am-InGaZnO4, O atom (neighbours Ga at 1.89 Å (which has 4 O), Zn at 1.99 Å (4 O), Zn at 2.12 Å (4 O), In at 2.25 Å (4 O); 5.79 Å from the defect) at an O vacancy holding one H (charge 0; as H on metal; the missing O was bonded to 2 In and 1 Ga; nearest metals Ga at 2.1 Å, Ga at 2.3 Å, In at 2.5 Å, In at 2.7 Å and In at 3.4 Å) / LAK on r2SCAN geometries (remark: a learned potential made the glass; it may ionize in a larger cell; this form is never the stable one in HSE06) / s-channel spin population in the atom's projector augmented-wave sphere 0.016 electrons / p contribution to the atom's net spin in its projector augmented-wave (PAW) sphere 0.061 electrons